Relaxed structures from a DFT study of C on P's site at the P core of the 30° Shockley partial in InP (F-43m)

They can include metastable forms and reference structures, such as a clean host or a free molecule. Learned potentials proposed many of the starting structures, and made any amorphous part.

The defect in the dipole's cell (CIn288P287, charge -1), relaxed in r2SCAN:
576
Lattice="22.3452 -20.4671 0.9988 21.172 20.4671 -0.9253 0 0 16.707" pbc="T T T"
P 13.007 9.788 -0.407
In 27.55 7.225 -0.256
P 27.522 9.783 -0.256
In 15.435 10.628 -0.276
In 29.918 10.665 -0.34
P 17.88 6.355 -0.229
P 25.143 6.374 -0.196
In 20.296 7.209 -0.193
P 20.28 9.769 -0.207
In 22.693 10.621 -0.202
P 15.468 13.191 -0.249
P 22.701 13.18 -0.161
In 17.892 14.041 -0.171
In 25.108 14.035 -0.196
In 25.212 3.817 -0.137
P 17.968 16.6 -0.076
P 25.14 16.591 -0.111
In 20.393 17.469 -0.054
In 15.537 0.32 0.04
In 22.922 0.411 0.022
C 13.496 -0.458 0.15
In 27.994 -2.981 0.233
In 13.538 -2.676 0.27
P 30.53 -7.233 0.391
P 32.976 -3.741 0.368
In 11.198 -6.501 0.485
In 32.949 -6.323 0.483
P 11.301 -3.988 0.497
P 8.759 -7.259 0.622
In 6.361 -3.003 0.741
In 35.417 -2.927 0.849
P 6.42 -0.441 0.875
In 4.085 0.466 0.998
P 42.967 -0.439 1.103
In 40.572 0.426 1.169
P 4.418 3.003 1.247
P 35.62 -0.394 1.281
In 6.877 3.824 1.304
P 6.928 6.384 1.422
In 35.926 3.89 1.519
P 10.024 -0.631 1.647
P 35.968 6.441 1.558
In 9.372 7.19 1.616
P 11.908 2.859 1.699
P 33.521 3.128 1.689
In 31.145 7.294 1.702
P 31.132 9.84 1.731
In 11.796 10.669 1.664
In 14.289 3.817 1.825
P 14.243 6.379 1.761
P 28.762 6.388 1.826
In 16.665 7.219 1.846
P 16.654 9.781 1.822
In 26.312 10.627 1.838
In 12.413 0.3 1.919
P 19.168 2.969 1.949
In 28.822 3.827 1.887
P 21.519 6.37 1.901
In 23.93 7.219 1.891
P 23.904 9.776 1.882
In 19.073 10.628 1.879
P 19.094 13.188 1.92
P 26.31 13.183 1.876
In 21.509 14.043 1.936
P 31.262 -0.454 1.977
P 26.424 2.968 1.955
In 21.579 3.812 1.965
P 21.572 16.602 2.031
In 23.985 17.468 2.002
P 16.881 -0.429 2.141
P 24.166 -0.443 2.106
In 19.282 0.416 2.111
In 26.567 0.413 2.069
P 19.531 -17.481 2.299
In 21.94 -16.619 2.251
P 22.007 -14.061 2.336
In 24.424 -13.212 2.342
In 21.99 -6.39 2.339
P 14.664 -3.787 2.34
P 21.922 -3.836 2.26
In 17.069 -2.971 2.303
In 24.334 -2.994 2.268
In 33.507 0.661 2.332
In 17.198 -13.184 2.397
P 24.445 -10.652 2.372
P 17.198 -10.63 2.424
In 19.607 -9.788 2.375
In 26.868 -9.81 2.417
P 19.578 -7.234 2.355
P 26.856 -7.25 2.385
In 14.734 -6.34 2.424
P 29.231 -3.841 2.356
In 31.651 -2.951 2.393
In 29.279 -6.399 2.46
In 9.98 -3.094 2.465
P 31.731 -10.696 2.561
In 12.375 -9.8 2.565
P 12.356 -7.253 2.607
P 34.164 -7.22 2.6
In 7.539 -6.429 2.716
In 36.598 -6.4 2.827
P 7.572 -3.882 2.779
In 7.872 0.418 2.802
P 36.66 -3.839 2.92
In 39.107 -3.008 3.019
P 2.985 -0.439 3.102
P 39.372 -0.457 3.239
In 0.596 0.435 3.163
In 36.98 0.376 3.351
P 8.146 2.923 3.379
P 37.098 2.961 3.571
In 10.621 3.679 3.722
P 10.593 6.279 3.722
In 34.773 7.277 3.663
In 32.377 3.988 3.804
P 32.343 6.517 3.794
In 13 7.204 3.83
P 13.006 9.782 3.771
In 29.926 10.663 3.832
P 17.885 6.371 3.949
In 27.553 7.236 3.916
P 27.525 9.792 3.918
In 15.431 10.632 3.9
P 15.456 13.198 3.928
P 15.519 2.962 3.96
P 30.033 2.968 3.962
In 17.939 3.809 4.023
In 25.209 3.819 4.035
P 25.148 6.377 3.977
In 20.303 7.217 3.985
P 20.287 9.778 3.969
In 22.701 10.631 3.974
P 22.718 13.192 4.014
In 17.882 14.04 4.01
In 25.129 14.052 3.979
In 30.118 0.387 4.104
P 22.806 2.968 4.059
P 17.947 16.599 4.114
P 25.198 16.614 4.062
In 20.369 17.465 4.127
P 27.728 -0.453 4.195
P 20.553 -0.436 4.186
In 15.652 0.407 4.224
In 22.95 0.414 4.179
P 23.136 -17.473 4.338
In 25.56 -16.615 4.342
In 20.706 -2.985 4.341
P 13.216 -0.435 4.306
In 18.317 -16.625 4.396
P 25.632 -14.056 4.435
In 20.796 -13.207 4.43
P 23.205 -7.243 4.435
In 18.368 -6.389 4.446
P 18.308 -3.839 4.373
P 25.56 -3.847 4.376
In 27.98 -2.996 4.418
P 18.387 -14.061 4.473
In 28.06 -13.214 4.501
P 28.093 -10.65 4.518
P 20.81 -10.647 4.462
In 15.994 -9.775 4.518
In 23.226 -9.801 4.457
P 15.959 -7.222 4.496
In 25.625 -6.403 4.462
P 32.99 -3.73 4.542
In 13.493 -2.973 4.454
P 13.599 -10.648 4.619
In 30.524 -9.804 4.629
P 30.534 -7.228 4.568
In 11.117 -6.343 4.671
In 32.953 -6.315 4.659
P 11.068 -3.759 4.686
P 8.736 -7.253 4.797
In 6.446 -2.997 4.906
In 35.457 -2.969 5.02
P 6.752 -0.438 4.994
In 4.308 0.426 5.137
In 33.592 0.654 5.131
P 42.887 -0.442 5.292
In 40.497 0.43 5.372
P 4.454 2.981 5.413
P 35.84 -0.47 5.484
In 6.897 3.81 5.463
P 6.939 6.374 5.585
In 35.951 3.898 5.677
P 35.975 6.448 5.74
In 9.377 7.187 5.779
In 11.796 10.669 5.838
P 11.847 2.879 5.927
P 33.564 3.105 5.862
P 14.23 6.355 5.944
In 31.137 7.299 5.9
P 31.127 9.841 5.912
In 14.278 3.786 6.026
In 28.81 3.83 6.029
P 28.755 6.39 5.999
In 16.656 7.213 6.024
P 16.649 9.776 5.996
In 26.311 10.621 6.016
P 19.185 2.973 6.124
P 26.413 2.968 6.128
In 21.595 3.817 6.141
P 21.525 6.374 6.077
In 23.936 7.218 6.065
P 23.903 9.775 6.059
In 19.071 10.624 6.054
P 19.096 13.185 6.092
P 26.301 13.175 6.06
In 21.511 14.044 6.107
P 31.466 -0.382 6.18
P 21.578 16.603 6.194
In 23.99 17.478 6.158
P 16.963 -0.437 6.28
P 24.135 -0.446 6.293
In 19.354 0.421 6.263
In 26.527 0.413 6.267
In 21.926 -16.615 6.43
P 21.918 -3.838 6.444
In 24.33 -2.996 6.449
P 19.514 -17.477 6.476
P 22.001 -14.056 6.514
In 24.417 -13.201 6.52
P 24.446 -10.642 6.549
P 19.575 -7.235 6.539
In 21.987 -6.392 6.518
P 14.707 -3.854 6.527
P 29.257 -3.819 6.529
In 17.098 -2.988 6.452
In 12.123 0.387 6.526
In 17.204 -13.179 6.572
P 17.196 -10.624 6.604
In 19.607 -9.789 6.556
In 26.87 -9.8 6.597
P 26.865 -7.238 6.562
In 14.757 -6.404 6.6
In 29.291 -6.383 6.636
In 31.68 -2.907 6.569
P 31.733 -10.699 6.734
In 12.374 -9.819 6.702
P 12.359 -7.273 6.697
P 34.161 -7.221 6.776
In 7.531 -6.448 6.906
In 9.937 -3.1 6.913
In 36.595 -6.404 7.017
P 7.534 -3.903 7
P 36.647 -3.845 7.127
In 39.087 -2.993 7.208
P 3.013 -0.426 7.19
In 7.694 0.439 7.232
In 0.617 0.436 7.279
P 39.313 -0.44 7.462
In 36.92 0.455 7.605
P 8.098 2.96 7.584
P 9.947 -0.629 7.742
P 37.099 3.011 7.762
In 34.759 7.285 7.841
In 10.573 3.729 7.95
P 10.58 6.312 7.909
P 13.006 9.785 7.948
In 32.362 3.903 7.953
P 32.351 6.457 7.961
In 13 7.209 8.011
In 29.909 10.644 8.013
P 15.554 2.973 8.143
P 29.995 3 8.128
P 17.893 6.386 8.125
In 27.547 7.218 8.097
P 20.285 9.781 8.147
P 27.513 9.774 8.097
In 15.434 10.628 8.078
P 15.467 13.191 8.105
In 30.17 0.451 8.209
P 22.808 2.966 8.243
In 17.965 3.831 8.197
In 25.213 3.816 8.217
P 25.141 6.372 8.157
In 20.311 7.224 8.161
In 22.698 10.627 8.151
P 22.701 13.185 8.192
In 17.892 14.042 8.182
In 25.108 14.036 8.157
P 25.135 16.591 8.242
P 27.775 -0.436 8.342
P 17.968 16.6 8.277
In 20.392 17.47 8.3
P 20.531 -0.433 8.391
In 15.855 0.437 8.388
In 22.933 0.411 8.375
P 23.143 -17.474 8.503
In 25.568 -16.617 8.501
In 20.697 -2.984 8.522
P 13.516 -0.478 8.493
In 18.329 -16.612 8.583
P 25.636 -14.059 8.6
In 20.798 -13.202 8.611
P 20.815 -10.644 8.641
In 23.229 -9.796 8.636
P 23.21 -7.239 8.612
In 18.36 -6.387 8.628
In 25.63 -6.395 8.637
P 18.293 -3.833 8.557
P 25.571 -3.838 8.551
In 13.552 -3.032 8.642
In 27.992 -2.981 8.586
P 18.389 -14.05 8.654
In 28.068 -13.228 8.669
P 28.094 -10.661 8.692
In 15.983 -9.788 8.704
P 15.952 -7.234 8.699
P 30.531 -7.237 8.745
P 32.975 -3.742 8.722
P 13.573 -10.626 8.8
In 30.523 -9.814 8.805
In 11.18 -6.564 8.839
In 32.949 -6.324 8.837
P 11.229 -4.05 8.85
P 8.739 -7.282 8.975
In 6.355 -3.006 9.094
In 35.416 -2.927 9.203
P 6.403 -0.443 9.231
In 4.07 0.467 9.351
P 42.967 -0.438 9.456
In 40.572 0.427 9.522
P 35.62 -0.394 9.634
P 4.415 3.003 9.602
In 6.873 3.826 9.666
P 6.927 6.384 9.778
In 35.925 3.89 9.873
P 35.967 6.442 9.914
P 9.987 -0.64 9.987
P 33.52 3.128 10.043
In 9.371 7.187 9.98
In 11.796 10.668 10.018
P 11.899 2.911 10.084
P 14.244 6.377 10.118
In 31.144 7.288 10.057
P 31.13 9.833 10.085
In 14.308 3.815 10.206
In 28.822 3.824 10.241
P 28.761 6.385 10.181
In 16.667 7.224 10.205
In 23.934 7.221 10.246
P 16.654 9.784 10.177
P 23.904 9.778 10.237
In 19.074 10.63 10.234
In 26.312 10.626 10.194
P 26.308 13.182 10.23
P 31.261 -0.453 10.33
P 19.18 2.974 10.307
P 26.423 2.967 10.31
In 21.59 3.818 10.321
P 21.523 6.375 10.256
P 19.093 13.19 10.274
In 21.509 14.044 10.291
In 26.564 0.412 10.425
P 21.571 16.603 10.384
In 23.984 17.469 10.357
P 16.945 -0.427 10.537
P 24.162 -0.441 10.467
In 12.259 0.4 10.527
In 19.341 0.423 10.488
In 21.939 -16.619 10.605
P 21.923 -3.835 10.618
In 24.335 -2.993 10.624
P 19.53 -17.479 10.652
P 22.006 -14.06 10.689
In 24.423 -13.211 10.695
P 24.444 -10.652 10.725
In 19.606 -9.789 10.731
P 19.577 -7.234 10.715
P 26.855 -7.249 10.737
In 21.989 -6.39 10.694
P 29.23 -3.841 10.708
In 17.099 -2.979 10.652
In 31.65 -2.952 10.746
In 33.506 0.661 10.685
In 17.197 -13.182 10.754
P 17.195 -10.627 10.787
In 26.867 -9.809 10.77
In 14.752 -6.397 10.803
In 29.278 -6.4 10.812
P 14.707 -3.845 10.758
In 9.974 -3.102 10.839
P 31.731 -10.699 10.918
In 12.374 -9.813 10.922
P 12.356 -7.265 10.966
P 34.164 -7.222 10.953
In 7.537 -6.434 11.073
P 7.566 -3.884 11.132
In 36.598 -6.401 11.182
In 7.839 0.425 11.162
P 36.66 -3.84 11.273
In 39.108 -3.008 11.373
P 2.983 -0.438 11.46
In 0.594 0.435 11.518
P 39.373 -0.458 11.592
In 36.981 0.376 11.704
P 8.152 2.925 11.737
P 37.098 2.961 11.925
In 34.773 7.277 12.02
In 10.628 3.681 12.145
P 10.592 6.28 12.091
P 32.344 6.518 12.15
P 13.006 9.781 12.126
In 32.378 3.989 12.159
In 13.001 7.203 12.191
In 29.927 10.663 12.186
P 15.522 2.961 12.331
P 30.033 2.968 12.317
P 17.885 6.371 12.305
P 25.149 6.377 12.332
In 20.303 7.218 12.34
In 27.554 7.236 12.271
P 20.287 9.778 12.323
P 27.525 9.793 12.273
In 15.43 10.632 12.257
In 22.701 10.631 12.329
P 15.456 13.197 12.283
In 25.129 14.052 12.335
P 22.807 2.968 12.418
In 17.941 3.81 12.381
In 25.21 3.819 12.391
P 22.718 13.192 12.368
In 17.882 14.04 12.365
P 25.199 16.614 12.416
P 27.728 -0.453 12.55
In 22.952 0.415 12.548
In 30.118 0.387 12.458
P 17.947 16.599 12.468
In 20.369 17.464 12.482
P 20.554 -0.434 12.58
In 15.662 0.407 12.599
P 23.135 -17.474 12.691
In 25.558 -16.614 12.697
P 18.311 -3.835 12.737
P 25.56 -3.847 12.731
In 20.71 -2.985 12.702
In 18.317 -16.625 12.75
P 18.387 -14.061 12.828
P 25.631 -14.056 12.788
In 20.796 -13.207 12.784
P 20.81 -10.647 12.817
In 23.226 -9.8 12.811
P 23.205 -7.243 12.789
In 18.368 -6.386 12.806
In 25.625 -6.403 12.815
In 13.494 -2.971 12.834
In 27.98 -2.996 12.772
P 13.23 -0.428 12.769
In 28.059 -13.214 12.857
P 28.093 -10.65 12.87
In 15.995 -9.774 12.888
P 15.96 -7.22 12.892
P 30.534 -7.227 12.92
P 32.99 -3.73 12.895
P 13.6 -10.647 12.979
In 30.522 -9.802 12.983
In 11.117 -6.34 13.028
In 32.953 -6.315 13.012
P 11.067 -3.755 13.05
P 8.736 -7.253 13.152
In 6.446 -2.997 13.265
In 35.457 -2.969 13.374
P 6.752 -0.439 13.359
In 4.309 0.426 13.495
In 33.593 0.654 13.484
P 42.888 -0.443 13.648
In 40.497 0.429 13.726
P 35.84 -0.47 13.837
P 4.453 2.982 13.767
In 6.898 3.808 13.822
P 6.938 6.374 13.939
In 35.952 3.899 14.031
P 35.977 6.448 14.095
In 9.374 7.195 14.141
P 33.564 3.106 14.216
In 11.796 10.671 14.192
P 11.869 2.784 14.307
P 14.228 6.35 14.297
In 31.139 7.305 14.255
P 31.13 9.848 14.267
In 14.254 3.778 14.399
In 28.811 3.832 14.383
P 21.521 6.37 14.432
P 28.757 6.393 14.354
In 16.652 7.205 14.382
In 23.932 7.217 14.421
P 16.649 9.771 14.351
P 23.903 9.774 14.414
In 19.069 10.621 14.409
In 26.311 10.621 14.371
P 19.096 13.182 14.446
P 26.303 13.175 14.414
P 31.468 -0.382 14.533
P 19.177 2.97 14.482
P 26.414 2.969 14.483
In 21.587 3.813 14.498
In 21.511 14.042 14.462
P 21.58 16.602 14.549
In 23.992 17.477 14.514
In 19.302 0.417 14.643
In 26.53 0.414 14.624
P 16.904 -0.424 14.688
P 24.139 -0.446 14.656
P 19.514 -17.478 14.829
In 21.926 -16.616 14.784
P 21.918 -3.838 14.804
In 17.077 -2.971 14.802
In 24.33 -2.996 14.806
P 22.001 -14.057 14.867
In 17.205 -13.18 14.929
In 24.417 -13.201 14.874
P 24.446 -10.642 14.902
In 19.608 -9.786 14.912
P 19.577 -7.232 14.898
P 26.866 -7.238 14.915
In 21.988 -6.392 14.874
P 14.678 -3.793 14.933
P 29.258 -3.818 14.882
In 31.681 -2.907 14.922
P 17.199 -10.626 14.967
In 26.87 -9.8 14.951
In 29.291 -6.382 14.989
In 14.741 -6.346 14.981
P 31.731 -10.693 15.088
In 12.375 -9.805 15.059
P 12.359 -7.259 15.055
P 34.161 -7.22 15.129
In 12.31 0.299 15.145
In 7.533 -6.445 15.263
In 9.94 -3.089 15.294
In 36.595 -6.403 15.371
P 7.539 -3.902 15.354
P 36.648 -3.844 15.481
P 3.017 -0.427 15.549
In 39.087 -2.993 15.562
In 0.62 0.435 15.635
In 7.724 0.443 15.589
P 39.313 -0.44 15.816
P 8.111 2.967 15.934
In 36.92 0.455 15.959
P 9.969 -0.621 16.117
P 37.1 3.01 16.115
In 34.76 7.29 16.195
In 10.603 3.719 16.29
In 32.363 3.907 16.306
P 10.582 6.307 16.257
P 32.352 6.461 16.315
In 12.997 7.211 16.361
P 15.516 2.912 16.492
P 29.997 3.002 16.481
In 17.919 3.788 16.55
In 30.173 0.453 16.563
P 22.806 2.965 16.596
P 20.52 -0.434 16.746
P 27.78 -0.436 16.695
P 23.143 -17.475 16.856
In 18.33 -16.615 16.936
In 25.569 -16.617 16.855
P 18.278 -3.822 16.912
P 25.574 -3.839 16.905
In 20.683 -2.985 16.876
P 18.392 -14.054 17.007
P 25.635 -14.059 16.954
In 20.8 -13.203 16.964
In 28.067 -13.228 17.022
P 28.094 -10.66 17.045
P 20.818 -10.645 16.994
In 23.231 -9.797 16.99
P 23.213 -7.24 16.965
In 18.356 -6.373 16.981
In 25.632 -6.396 16.991
In 15.98 -9.775 17.058
P 15.948 -7.22 17.052
P 13.573 -10.621 17.154
In 30.522 -9.809 17.158
